surface reaction cyclo[CH(O)CHCHCHCH](ads) → cyclo[CCHCH(O)CHCH](ads) + H(ads) on Ru(101̄1) by harmonic transition-state theory on r2SCAN+rVV10//rev-vdW-DF2 (remark: the same calculation in rev-vdW-DF2 missed its lab check on barriers) -> log10 of the forward rate constant in s⁻¹ (200 °C) 8.3, log10 of the forward rate constant in s⁻¹ (300 °C) 9.2, log10 of the forward rate constant in s⁻¹ (400 °C) 9.8, log10 of the backward rate constant in s⁻¹ (300 °C, per site at unit coverages) 6.8
reaction H2O* + O* → 2 OH* on Mo(110) precovered with 10.7 O per nm², in-plane cell area 1.12 nm² by harmonic transition-state theory on rev-vdW-DF2 (remark: this method missed its lab check on clean surfaces' barriers; the layer rearranges into a lower form than its reference; the layer has a lower arrangement that the search missed) -> log10 of the forward rate constant in s⁻¹ (200 °C, per site at unit coverages) 9.2, log10 of the forward rate constant in s⁻¹ (300 °C, per site at unit coverages) 9.7, log10 of the forward rate constant in s⁻¹ (400 °C, per site at unit coverages) 10.1